Calculated properties

Task: estimate the HSE06+BSE result for NaLi₂BiBr₆ in R3.
Answer: binding energy of the lowest direct exciton 0.849 eV, energy of the lowest bright exciton 3.576 eV and refractive index at 589 nm with excitons 2.286